DFT-r2SCAN predicts that Hf₂Ir₅Sn (space group Pbam) has a number of electrons in occupied 5p states per Sn atom of 2.8 and a mean energy of the filled tin 5p states measured from the Fermi level of -4.61 eV. DFT-r2SCAN gives Ca₅Pt₂Ga (space group I4/mcm) a number of electrons in occupied 5d states per Pt atom of 9.5, a mean energy of the filled platinum 5d states measured from the Fermi level of -3.07 eV, a number of electrons in occupied 4s states per Ga atom of 1.7, a mean energy of the filled gallium 4s states measured from the Fermi level of -5.67 eV, a number of electrons in occupied 4p states per Ga atom of 3.5 and a mean energy of the filled gallium 4p states measured from the Fermi level of -0.95 eV. DFT-r2SCAN gives Pd₁₅AuBi₄ (space group P4/mmm) a number of electrons in occupied 6p states per Bi atom of 2.9 and a mean energy of the filled bismuth 6p states measured from the Fermi level of -4.70 eV. DFT-r2SCAN predicts that dolomite-type SrSn(BO₃)₂ (space group R3̄) has a number of electrons in occupied 5s states per Sn atom of 0.6, an occupied Sn 5s band centre relative to the VBM of -7.17 eV, a number of electrons in occupied 5p states per Sn atom of 0.9, an occupied Sn 5p band centre relative to the VBM of -4.65 eV, a number of electrons in occupied 2p states per B atom of 1.0 and an occupied B 2p band centre relative to the VBM of -4.12 eV. DFT-r2SCAN gives Mg₂Pd₂Au₇ (space group Immm) a number of electrons in occupied 4d states per Pd atom of 9.5, a mean energy of the filled palladium 4d states measured from the Fermi level of -2.42 eV, a number of electrons in occupied 5d states per Au atom of 9.8 and a mean energy of the filled gold 5d states measured from the Fermi level of -4.35 eV. DFT-r2SCAN gives NaSbP₂S₆ (space group P2₁) a number of electrons in occupied 5s states per Sb atom of 1.9, an occupied Sb 5s band centre relative to the VBM of -7.84 eV, a number of electrons in occupied 5p states per Sb atom of 2.3, a number of electrons in occupied 3p states per P atom of 2.9, a number of electrons in occupied 3p states per S atom of 4.6 and an occupied S 3p band centre relative to the VBM of -2.16 eV. DFT-r2SCAN gives Pd₁₅AuSn₄ (space group P4/mmm) a number of electrons in occupied 4d states per Pd atom of 9.4, a mean energy of the filled palladium 4d states measured from the Fermi level of -2.62 eV, a number of electrons in occupied 5d states per Au atom of 9.7, a mean energy of the filled gold 5d states measured from the Fermi level of -4.04 eV, a number of electrons in occupied 5s states per Sn atom of 1.4 and a mean energy of the filled tin 5s states measured from the Fermi level of -7.71 eV. DFT-r2SCAN gives KBe4SbO7 (space group P63mc) a number of electrons in occupied 3p states per K atom of 5.9, an occupied K 3p band centre relative to the VBM of -10.56 eV, a number of electrons in occupied 5s states per Sb atom of 0.7, an occupied Sb 5s band centre relative to the VBM of -8.12 eV, a number of electrons in occupied 5p states per Sb atom of 1.2 and an occupied Sb 5p band centre relative to the VBM of -4.70 eV.